Calculated properties

When an arsenic dopant on a sulfur site (next to 3 W) in MoWS2Te2 (P3m1, no. 156) (12.5% As) is calculated with rVV10, the lattice parameter a is 3.426 angstrom, the unit cell dimension c is 13.10 angstrom, the doped-site bond distance d_avg, averaged over the 3 nearest neighbours is 2.569 angstrom and the per-atom volume change ΔV/V_0 is 0.449 %.